Computed values

PBEsol on rescaled r2SCAN geometries gives Br<sub>i</sub> migration in TaC (space group Fm-3m) (at rest Br takes a site of C and pushes that atom out) (remark: not checked against measurements; the small cell strains the interstitial, raising its energy; the small cell strains the saddle, raising its energy; a lower path may have been missed) a classical energy barrier to three-dimensional migration (no ZPE) of 4.37 eV and a 3D diffusion barrier with r2SCAN zero-point correction of 4.37 eV.
r2SCAN+rVV10 on rescaled r2SCAN geometries predicts that Br migration by the interstitial mechanism in NiSi (space group Pnma) (at rest Br takes a site of Si and pushes that atom out) (remark: not checked against measurements; the small cell strains the interstitial, raising its energy; the small cell strains the saddle, raising its energy; reaching this path from the most stable site may cost more) has a classical energy barrier to three-dimensional migration (no ZPE) of 2.29 eV and a 3D diffusion barrier with r2SCAN zero-point correction of 2.29 eV.
PBEsol on rescaled r2SCAN geometries gives B<sub>i</sub> migration in V<sub>2</sub>N (space group P-31m) (remark: not checked against measurements; the lowest interstitial has a host atom off its site, which may take a high barrier to reach; in the undisturbed crystal it would dissolve less, bind to vacancies more strongly and perhaps move faster) a classical energy barrier to three-dimensional migration (no ZPE) of 2.88 eV and a 3D diffusion barrier with r2SCAN zero-point correction of 2.87 eV.
RPBE on rescaled r2SCAN geometries predicts that He<sub>i</sub> migration in W (space group Pm-3n) (remark: not checked against measurements) has a classical energy barrier to three-dimensional migration (no ZPE) of 0.10 eV and a 3D diffusion barrier with r2SCAN zero-point correction of 0.08 eV.